Relaxed structures from a DFT study of these cases:
- the reaction Sr* + F* + iPrOH(g) → Sr(OiPr)* + HF(g) at a top Sr atom (originally bonded to 7 F) on SrF2(111)
- the reaction Sr(OiPr)* + F* → Sr vacancy + SrF(OiPr)(g) at a top Sr atom (originally bonded to 7 F) on SrF2(111)
- the reaction Sr* + 2 F* → Sr vacancy + SrF2(g) at a top Sr atom (originally bonded to 7 F) on SrF2(111)
- the reaction Sr* + 2 F* + iPrOH(g) → Sr vacancy + SrF(OiPr)(g) + HF(g) at a top Sr atom (originally bonded to 7 F) on SrF2(111)
- the etch reaction SrF2(s) + iPrOH(g) → SrF(OiPr)(g) + HF(g) of bulk SrF2 (Fm-3m)
- a top Sr atom (originally bonded to 7 F) carrying 1 OiPr (the surface has 1 F fewer) on SrF2(111)

They can include metastable forms and reference structures, such as a clean host or a free molecule. Learned potentials proposed many of the starting structures, and made any amorphous part.

A slab (C3F53H7OSr27), relaxed in r2SCAN+rVV10 with the first 18 atoms held:
91
Lattice="12.2258 0 0 6.1129 10.5879 0 0 0 27.5" pbc="T T F"
F 2.039 3.528 6.001
F 6.114 3.528 6.001
F 10.19 3.528 6
F 4.077 7.057 6.001
F 8.152 7.057 6.001
F 12.227 7.057 6.001
F 6.114 10.587 6.001
F 10.19 10.587 6
F 14.265 10.586 6.001
Sr 4.076 2.352 6.808
Sr 8.152 2.352 6.808
Sr 12.227 2.352 6.808
Sr 6.114 5.881 6.809
Sr 10.189 5.881 6.808
Sr 14.265 5.881 6.808
Sr 8.152 9.41 6.808
Sr 12.227 9.41 6.808
Sr 16.302 9.41 6.809
F 2.039 1.175 7.652
F 6.114 1.175 7.652
F 10.189 1.175 7.653
F 4.077 4.704 7.652
F 8.152 4.705 7.651
F 12.227 4.705 7.651
F 6.114 8.234 7.653
F 10.19 8.234 7.651
F 14.265 8.234 7.653
F 4.076 2.35 9.286
F 8.151 2.351 9.285
F 12.227 2.351 9.285
F 6.113 5.881 9.285
F 10.189 5.881 9.284
F 14.266 5.881 9.284
F 8.152 9.411 9.284
F 12.227 9.411 9.284
F 16.302 9.411 9.286
Sr 2.038 1.174 10.129
Sr 6.114 1.174 10.129
Sr 10.189 1.176 10.132
Sr 4.076 4.705 10.128
Sr 8.152 4.706 10.128
Sr 12.227 4.706 10.128
Sr 6.114 8.235 10.131
Sr 10.189 8.232 10.127
Sr 14.265 8.235 10.131
F 0.001 0 10.977
F 8.152 0 10.977
F 2.037 3.528 10.974
F 6.115 3.528 10.974
F 10.189 3.528 10.975
F 4.076 7.057 10.975
F 8.15 7.059 10.971
F 12.229 7.059 10.971
F 10.189 10.583 10.977
F 2.038 1.174 12.608
F 6.115 1.174 12.608
F 10.189 1.172 12.611
F 4.076 4.704 12.605
F 8.159 4.712 12.602
F 12.219 4.712 12.602
F 6.108 8.239 12.611
F 10.189 8.215 12.605
F 14.271 8.239 12.611
Sr 2.037 3.528 13.446
Sr 6.115 3.528 13.446
Sr 10.189 10.582 13.449
Sr 0 0.001 13.454
Sr 8.153 0.001 13.454
Sr 10.189 3.53 13.457
Sr 4.076 7.059 13.451
Sr 8.146 7.062 13.456
Sr 12.232 7.061 13.456
F 4.076 2.35 14.254
F 8.148 2.356 14.266
F 12.23 2.356 14.266
F 6.106 5.874 14.263
F 14.273 5.874 14.263
F 8.153 9.417 14.267
F 12.226 9.416 14.267
F 16.302 9.412 14.267
O 10.189 5.874 14.492
C 10.189 5.698 15.884
H 10.19 4.613 16.142
H 8.028 5.841 16.098
H 12.35 5.844 16.097
H 8.904 7.378 16.332
H 11.473 7.38 16.332
C 8.933 6.296 16.514
C 11.445 6.298 16.514
H 8.905 6.146 17.596
H 11.474 6.147 17.595

A slab (C3F53H7OSr27), relaxed in r2SCAN+rVV10 with the first 18 atoms held:
91
Lattice="12.2258 0 0 6.1129 10.5879 0 0 0 27.5" pbc="T T F"
F 2.039 3.528 6.001
F 6.114 3.528 6.001
F 10.19 3.528 6
F 4.077 7.057 6.001
F 8.152 7.057 6.001
F 12.227 7.057 6.001
F 6.114 10.587 6.001
F 10.19 10.587 6
F 14.265 10.586 6.001
Sr 4.076 2.352 6.808
Sr 8.152 2.352 6.808
Sr 12.227 2.352 6.808
Sr 6.114 5.881 6.809
Sr 10.189 5.881 6.808
Sr 14.265 5.881 6.808
Sr 8.152 9.41 6.808
Sr 12.227 9.41 6.808
Sr 16.302 9.41 6.809
F 2.039 1.175 7.652
F 6.114 1.175 7.651
F 10.19 1.175 7.651
F 4.077 4.705 7.653
F 8.152 4.704 7.651
F 12.227 4.705 7.653
F 6.114 8.234 7.652
F 10.189 8.234 7.652
F 14.265 8.234 7.653
F 4.075 2.352 9.285
F 8.152 2.351 9.284
F 12.228 2.352 9.285
F 6.114 5.882 9.285
F 10.189 5.882 9.284
F 14.265 5.882 9.286
F 8.152 9.409 9.286
F 12.227 9.41 9.285
F 16.303 9.41 9.285
Sr 2.039 1.176 10.128
Sr 6.115 1.176 10.128
Sr 10.189 1.176 10.128
Sr 4.076 4.705 10.13
Sr 8.152 4.703 10.128
Sr 12.227 4.705 10.131
Sr 6.114 8.233 10.129
Sr 10.19 8.233 10.129
Sr 14.265 8.235 10.131
F 8.152 -0.001 10.974
F 2.039 3.528 10.976
F 6.112 3.53 10.971
F 10.191 3.53 10.971
F 4.076 7.058 10.977
F 8.152 7.054 10.978
F 12.227 7.058 10.977
F 6.113 10.587 10.974
F 10.191 10.586 10.974
F 2.039 1.175 12.605
F 6.122 1.183 12.602
F 10.182 1.183 12.602
F 4.071 4.71 12.612
F 8.152 4.686 12.604
F 12.233 4.71 12.611
F 6.113 8.233 12.608
F 10.19 8.233 12.608
F 14.265 8.231 12.612
Sr 8.152 7.053 13.449
Sr 6.113 10.586 13.446
Sr 10.191 10.586 13.446
Sr 8.152 0.001 13.457
Sr 2.039 3.529 13.451
Sr 6.109 3.532 13.456
Sr 10.195 3.532 13.456
Sr 4.075 7.06 13.454
Sr 12.228 7.06 13.454
F 4.068 2.345 14.263
F 12.236 2.345 14.263
F 6.116 5.887 14.268
F 10.188 5.887 14.267
F 14.265 5.882 14.268
F 8.152 9.408 14.254
F 12.224 9.415 14.266
F 16.306 9.415 14.266
O 8.151 2.344 14.492
C 8.153 2.172 15.884
H 8.154 1.088 16.145
H 5.992 2.315 16.099
H 10.314 2.319 16.096
H 6.867 3.853 16.327
H 9.436 3.855 16.326
C 6.896 2.772 16.513
C 9.409 2.774 16.512
H 6.869 2.626 17.595
H 9.438 2.627 17.594

A slab (C3F53H7OSr27), relaxed in r2SCAN+rVV10 with the first 18 atoms held:
91
Lattice="12.2258 0 0 6.1129 10.5879 0 0 0 27.5" pbc="T T F"
F 2.039 3.528 6.001
F 6.114 3.528 6.001
F 10.19 3.528 6
F 4.077 7.057 6.001
F 8.152 7.057 6.001
F 12.227 7.057 6.001
F 6.114 10.587 6.001
F 10.19 10.587 6
F 14.265 10.586 6.001
Sr 4.076 2.352 6.808
Sr 8.152 2.352 6.808
Sr 12.227 2.352 6.808
Sr 6.114 5.881 6.809
Sr 10.189 5.881 6.808
Sr 14.265 5.881 6.808
Sr 8.152 9.41 6.808
Sr 12.227 9.41 6.808
Sr 16.302 9.41 6.809
F 2.039 1.175 7.652
F 6.114 1.175 7.651
F 10.189 1.175 7.651
F 4.077 4.705 7.653
F 8.152 4.704 7.651
F 12.227 4.705 7.653
F 6.115 8.234 7.652
F 10.189 8.234 7.652
F 14.265 8.234 7.653
F 4.077 2.352 9.284
F 8.152 2.352 9.284
F 12.228 2.351 9.285
F 6.114 5.882 9.285
F 10.19 5.882 9.285
F 14.264 5.881 9.285
F 8.152 9.411 9.286
F 12.226 9.41 9.284
F 16.303 9.41 9.285
Sr 2.04 1.177 10.129
Sr 6.116 1.177 10.128
Sr 10.189 1.176 10.128
Sr 4.075 4.705 10.131
Sr 8.152 4.704 10.128
Sr 12.226 4.704 10.132
Sr 6.114 8.233 10.129
Sr 10.19 8.235 10.13
Sr 14.264 8.234 10.13
F 0.002 0.001 10.974
F 4.08 0.001 10.978
F 2.038 3.528 10.975
F 6.112 3.529 10.972
F 10.19 3.528 10.974
F 4.077 7.057 10.975
F 8.153 7.056 10.976
F 12.226 7.057 10.976
F 14.264 10.585 10.97
F 2.041 1.178 12.608
F 6.131 1.185 12.605
F 10.18 1.179 12.602
F 4.068 4.706 12.611
F 8.15 4.694 12.603
F 12.231 4.707 12.611
F 6.116 8.234 12.604
F 10.192 8.234 12.608
F 14.262 8.227 12.61
Sr 0.003 -0.001 13.444
Sr 8.154 7.057 13.447
Sr 4.083 0.003 13.451
Sr 6.107 3.531 13.458
Sr 10.188 3.527 13.457
Sr 14.262 3.528 13.455
Sr 4.075 7.058 13.451
Sr 12.225 7.056 13.454
Sr 14.266 10.58 13.455
F 4.072 2.347 14.271
F 12.225 2.347 14.267
F 6.113 5.893 14.263
F 10.184 5.881 14.267
F 14.265 5.881 14.267
F 8.155 9.412 14.254
F 12.221 9.409 14.269
F 16.314 9.405 14.259
O 8.159 2.355 14.489
C 8.323 2.448 15.879
H 9.29 0.51 16.089
H 9.261 2.997 16.129
H 7.11 4.242 16.097
H 7.524 0.493 16.342
H 6.227 2.71 16.339
C 8.445 1.063 16.513
C 7.176 3.232 16.515
H 8.601 1.118 17.592
H 7.299 3.335 17.596

A molecule (C3FH7OSr), relaxed in r2SCAN+rVV10:
13
C3FH7OSr
Sr 0.229 2.921 1.379
F -1.252 4.16 2.263
O 0.109 0.908 0.631
C -0.148 -0.379 0.172
C -0.781 -0.338 -1.216
C 1.134 -1.208 0.158
H -0.862 -0.882 0.849
H -1.02 -1.34 -1.583
H -0.09 0.132 -1.922
H -1.701 0.249 -1.194
H 1.858 -0.755 -0.526
H 0.949 -2.235 -0.165
H 1.577 -1.234 1.155
